First-principles data

PBEsol on HSE06 geometries run on monoclinic zirconium(IV) oxide (P21/c), Ag on the Zr site, charge +2, spin 1/2, about C1 symmetry, nucleus: Zr with 7 O at 2.03 to 2.28 Å, 2.17 Å from the atom with the most spin (remark: a lower, rearranged state exists; the isotropic part lacks core polarization) finished: axial ⁹¹Zr hyperfine coupling b (A∥ = a + 2b) = 0.11 MHz